compound	space group	case	theory	remark	result
Al2GaAs2Sb	Imm2	-	DFT-PBEsol	-	transverse speed of sound in a polycrystal 2.872 km/s; elastic Debye temperature 326.1 K
NOClF4	I4cm	4.5 GPa	vdW-DF2	-	volume 13 Å³ per atom
ZrHfSiP	R3m	at the lattice parameters of HfZrAsP	HISS	-	density of states within about 0.2 eV of the Fermi level 0.508 states/eV per atom; mean Fermi velocity 3.928 10⁵ m/s
CaTe	P63/mmc	+1.5% uniaxial deformation along [1-100], cell otherwise fixed	DFT-PBEsol	-	energy relative to the unstrained cell 1.350 meV/atom; uniaxial stress, positive in tension 0.962 GPa
Pd2B	Pnnm	-	vdW-DF-cx	-	energy of formation -0.3 eV per atom
SnAg4	C2/m	-	SCAN	doubtful: it includes the strain energy of another functional's geometry	energy of formation 0.0 eV per atom
GeSiC	P3m1	9 GPa	HSE12s	-	theoretical band gap 0.0 eV
La2InAl	Fm-3m	-	SevenNet-0 (machine-learned potential)	-	bulk modulus 47 GPa
RbCsTeF6	P3	(0001) in-plane biaxial strain of +1%, no out-of-plane cell relaxation	HSE06+BSE	-	binding energy of the lowest direct exciton 2.183 eV; energy of the lowest bright exciton 4.093 eV; refractive index at 589 nm with excitons 1.677
GaNb4Si	I422	at the lattice parameters of Zr4GaSi	MS2	-	density of states within about 0.2 eV of the Fermi level 0.789 states/eV per atom
Al4PBiSb2	R3m	-	DFT-PBEsol	-	volume 27 Å³ per atom
SrCa3Au2Sb2	P-4m2	-	DFT (r2SCAN)	-	energy of formation -1.0 eV per atom